First-principles data

## (100) AgLaOS surface [P4/nmm], 8.1 Å film
PBEsol results
mean distance to the nearest neighbour: 2.379 Å
distance between the film's outermost nuclei: 6.061 Å
shortest distance between two atoms: 2.220 Å

## Cu [Fm-3m]
PBEsol results
density of states within about 0.4 eV of the Fermi level: 0.288 states/eV per atom

## CuAg2Mo2 [I4mm]
r2SCAN results
density of states within about 0.4 eV of the Fermi level: 0.681 states/eV per atom

## hexagonal Y2O3 [P-3m1], neutral Y-site vacancy, under +1% of biaxial strain in the (0001) plane, 30-atom cell
PBE results
mean outward shift of the defect site's first shell of neighbours: 0.206 Å
largest shift of a host atom: 0.330 Å